Calculated properties

rev-vdW-DF2 run on hydroxylated α-cristobalite SiO2(101) (single silanols, 4.9 OH/nm²), band of the Si-O stretch of OH bonded to Si (mixed with the motion of the slab's own bonds; the lower in wavenumber of 2 such; 2 modes per cell) at the reacting site after the step O-SiMe3* + SiCl4 → O-SiCl3* + SiMe3Cl (earlier: SiMe3(NMe2) binds at O-H and loses NMe2 as HNMe2), 1.6 nm² cell (remark: the product may have lower forms) finished: average interatomic distance in the bonds that stretch = 1.643 Å
rev-vdW-DF2 run on amorphous InGaZnO4 with a surface OH density of 6.9 nm⁻², band of the antisymmetric Al-C stretch of CH3 bonded to Al (mixed with the skeletal bend at Al bonded to two C and two O; one mode per cell) at the reacting site before the step O-H* + O-AlMe2* → (O)2AlMe* + CH4 (earlier: AlMe3 monomer binds at O-H and loses Me as CH4), 1.2 nm² cell (remark: one small patch, and a learned potential made the glass) finished: average interatomic distance in the bonds that stretch = 1.978 Å
GGA-PBEsol run on clean silicon (100) surface with p(2×2) dimer buckling, band of the Si-N stretch of N bonded to two C and Si (mixed with the symmetric N-C stretch of CH3 bonded to N; one mode per cell) at the reacting site after the step HfCp(NMe2)3 → Hf(C5H5)(NMe2)2* + NMe2*, 1.2 nm² cell (remark: the product may have lower forms) finished: average interatomic distance in the bonds that stretch = 1.762 Å
rev-vdW-DF2 run on adsorbate-free Ru(0001), band of the C-O stretch of O bonded to C and Ru (the lower in wavenumber of 2 such; one mode per cell) at the reacting site before the step W(CO)5* → W(CO)4* + CO* (earlier: W(CO)6 dissociates at its bond to CO), 1.0 nm² cell finished: average interatomic distance in the bonds that stretch = 1.237 Å
r2SCAN+rVV10 run on β-Si3N4(10-10) with 4.5 NH2 and 4.5 NH per nm², band of the N-H stretch of NH bonded to two Si (2 modes per cell) at the reacting site before the step N-H* + Hf(NMe2)4 → N-Hf(NMe2)3* + HNMe2, 1.3 nm² cell finished: average interatomic distance in the bonds that stretch = 1.013 Å, Cartesian IFC between the bonded atoms in the bond direction = 41.1 eV/Å²
GGA-PBEsol run on adsorbate-free Mo(110), band of the C-H stretch of CH3 bonded to Mo and Si (the highest in wavenumber of 3 such; 2 modes per cell) at the reacting site before the step F* + SiMe3* → SiMe3F (earlier: SiMe3F dissociates at its bond to F), 1.1 nm² cell finished: average interatomic distance in the bonds that stretch = 1.103 Å
GGA-PBEsol run on hydroxylated α-Al2O3(0001), with 15.3 bridging OH per nm², band of the symmetric Mo-F stretch of F bonded to Mo (one mode per cell) at the reacting site before the step O-H* + (O)2MoF4* → (O)3MoF3* + HF (earlier: MoF6 binds at O-H and loses F as HF, then the grafted group loses F as HF to another O-H), 1.4 nm² cell finished: average interatomic distance in the bonds that stretch = 1.890 Å